A 2D sheet of InTeI (space group P2$_1$/c) (2 layers thick) was studied in HSE06@PBE, where its calculated band gap equals 2.59 eV.

The (110) facet of CsCl-type ScAg (12.0 Å slab) was studied in r2SCAN+rVV10, where its work function equals 3.78 eV.

HfWO4 (space group Cmmm) was studied in DFT-PBE, where its density of states within about 0.2 eV of the Fermi level equals 0.726 states/eV per atom.

Within PET-OMat-S (machine-learned potential), NiSbS (space group P213) is found to have an energy of formation of -0.31 eV/atom.

HfTiO$_4$ (space group Pmc2$_1$) was studied in DFT-PBEsol, where its volume equals 18.3 Å³/atom.

Within PBE+D3(BJ), a 2D sheet of NbS$_2$ (space group P6$_3$/mmc) (2 layers thick) is found to have a work function of 6.09 eV.

Within DFT (LDA), the (110) surface of NbNiSi (space group F-43m) (5.9 Å film) is found to have a density of states within about 0.2 eV of the Fermi level of 0.583 states/eV per atom.

Within r2SCAN+rVV10, the (001) facet of TaAg (space group P4/nmm) (18.1 Å slab) is found to have a density of states within about 0.2 eV of the Fermi level of 0.950 states/eV per atom.

Within DFT-PBE, Si substituting for In in YSc2InN4 (space group I-4m2) (1 in 4) is found to have a substitution energy of -0.36 eV.

Hf4TiC5 (space group C2/m) was studied in DFT-PBEsol, where its lattice constant a equals 10.69 Å, its lattice constant b equals 3.230 Å, its lattice constant c equals 7.897 Å, its density equals 11.49 g/cm³, its mean distance to the nearest neighbour equals 2.255 Å and its β of the conventional cell equals 119.5 °.

Within PW91, the (010) facet of TaWSi$_4$ (space group Cmmm) (11.9 Å slab) (remark: doubtful: it includes the strain energy of another functional's geometry) is found to have a surface energy of 2.14 J/m2.

Within DFT-PBEsol, YSc$_3$InN$_5$ (space group I4mm) is found to have a lattice constant a of 3.255 Å and a lattice constant c of 22.90 Å.

Experiment gives the (110) surface of GaP (F-43m) a surface energy of 1.5 J/m² (single crystal, (110) face, indentation bend fracture). The (110) facet of GaP (3.8 Å slab) was studied in PBE+D3(BJ) (remark: doubtful: it includes the strain energy of another functional's geometry), where its surface energy equals 0.88 J/m2.

A neutral F interstitial in ZnO (space group F-43m) (32-atom cell, Zn-rich) was studied in DFT-PBE, where its defect formation energy equals 0.32 eV.

The (100) facet of GaAlN$_2$ (space group Pmn2$_1$) (9.4 Å slab) was studied in PBE+D3, where its electron affinity equals 3.38 eV.

Within optB88-vdW, the (11$\bar{2}$0) facet of Pb$_2$SSe (space group P3m1) (6.3 Å slab) (remark: doubtful: it includes the strain energy of another functional's geometry) is found to have a surface energy of 0.65 J/m2.

Within RPBE, the (100) surface of NiCu5 (space group C2/m) (18.4 Å film) is found to have a work function of 4.64 eV.

Within HSE06@PBE, a neutral tellurium antisite on the sulfur site (Te$_\text{S}$) in Ga$_4$Te$_3$S (space group P3m1) (biaxially strained by -2% in the (0001) plane, cell of 32 atoms) is found to have a calculated widest gap near the Fermi level of 0.766 eV and a calculated gap between filled and empty levels of 0.766 eV.

When BN (cubic, F-43m) is measured, the electron affinity is -0.3 eV. A sheet of BN (space group Fmm2) (2 layers) was studied in DFT (LDA), where its electron affinity equals 2.07 eV.

The (010) facet of CdZnSe$_2$ (space group Pmc2$_1$) (7.2 Å slab) was studied in HSE06@PBE, where its ionization energy equals 6.24 eV.

Within DFT (LDA), a 2D sheet of GaS (space group P6$_3$mc) (3 layers thick) is found to have a cleavage energy of 0.17 J/m2.

Within DFT-PBEsol, Ge$_2$SnSiO$_8$ (space group Immm) is found to have a mean electron mass of 0.25 m_e.

MgCdZnO$_3$ (space group Cm) was studied in DFT-PBEsol, where its energy of formation equals -1.71 eV/atom.

MoSSe (space group Pm) was studied in DFT (LDA), where its volume equals 18.3 Å³/atom.